According to TASK, interstitial H near the a-Hf0.5Zr0.5O2/a-SiO2 interface (1.3 Å deep in the amorphous SiO2 measured from interface #1, number of bonds: 1 to O for charge +1 e, 1 to Si for charge -1 e) (remark: one site in one model; shallow levels aren't counted; its depth differs with its charge) has a stable defect charge at E_F − E_V = 0, with E_V that of a-Hf0.5Zr0.5O2 of 1 e and an equilibrium charge state at E_F = E_C in a-Hf0.5Zr0.5O2 of -1 e.